DFT results

We ran HSE06 on ZnMg$_{2}$O$_{3}$ in No. 71 and found that its formation enthalpy is -1.9 eV per atom.
When ordered Rb$_{0.75}$K$_{0.25}$CuO in No. 44 is calculated with PBEsol (remark: doubtful), the CBM effective mass is 1.17 mₑ.